{"compound": "Cd3HgSe4", "space_group": "R3m", "method": "optB88-vdW", "formation energy from the elements [eV/atom]": -0.47}
{"compound": "SrLiBi", "space_group": "P-6m2", "method": "hybrid DFT (HSE06)", "softest optical mode frequency at q = 0 (negative if unstable) [cm⁻¹]": 76.75}
{"compound": "Na2TlNbO4", "space_group": "I-42m", "system": "-1% biaxial strain in the (001) plane", "method": "DFT (r2SCAN)", "remark": "without LO-TO splitting", "highest phonon wavenumber at q = 0 (without LO–TO splitting) [cm⁻¹]": 809}
{"compound": "CoPdSi", "space_group": "F-43m", "method": "DFT-PBEsol", "atomic volume [Å3/atom]": 13.4}
{"compound": "NiAu", "space_group": "P4/nmm", "method": "DFT (LDA)", "net spin moment [Bohr magnetons per atom]": 0.21}
{"compound": "Hf2Si3C4Ge", "space_group": "R3m", "system": "at 6 GPa", "method": "DFT-PBEsol", "electronic DOS in a window of about ±0.2 eV centered on the Fermi energy [states/eV per atom]": 0.338}
{"compound": "Lu3AuO6", "space_group": "P-1", "method": "r²SCAN+rVV10", "formation energy from the elements [eV/atom]": -3.04}
{"compound": "Y2Co3Al", "space_group": "R-3m", "method": "DFT (r2SCAN)", "electronic DOS in a window of about ±0.2 eV centered on the Fermi energy [states/eV per atom]": 0.897}
{"compound": "CsNaLiAs", "space_group": "R3m", "method": "DFT (r2SCAN)", "formation energy from the elements [eV/atom]": -0.57}
{"compound": "Ca3BN3", "space_group": "P4/mmm", "method": "DFT (r2SCAN)", "remark": "without LO-TO splitting", "highest phonon wavenumber at q = 0 (without LO–TO splitting) [cm⁻¹]": 1724}
{"compound": "LiGeP", "space_group": "P3m1", "method": "DFT (r2SCAN)", "density ρ [g/cc]": 3.226, "nearest-neighbor distance averaged over all atoms [Å]": 2.489, "lattice constant a [Å]": 3.563, "unit cell dimension c [Å]": 5.174, "avg. NN distance at the Li site (6 neighbors) [Å]": 2.863}
{"compound": "ZnHfSb", "space_group": "P4/nmm", "method": "DFT-PBEsol", "electronic DOS in a window of about ±0.2 eV centered on the Fermi energy [states/eV per atom]": 0.374, "G_Hill [GPa]": 47.61, "Hill-averaged Young's modulus [GPa]": 121.4, "C11 [GPa]": 121.4, "C12 [GPa]": 65.08, "C13 [GPa]": 64.32}
{"compound": "CsK2Sb", "space_group": "Fm-3m", "system": "-2% biaxial strain in the (001) plane", "method": "DFT-PBEsol", "atomic volume [Å3/atom]": 38.1}
{"compound": "CuAuIn2S4", "space_group": "I-4", "method": "hybrid DFT (HSE06)", "calculated band gap E_g [eV]": 0.82}
{"compound": "Ag4TeSe", "space_group": "P4mm", "method": "hybrid DFT (HSE06)", "calculated band gap E_g [eV]": 1.74}
{"compound": "Sr3BiBr3", "space_group": "Pm-3m", "method": "hybrid DFT (HSE06)", "formation energy from the elements [eV/atom]": -1.91}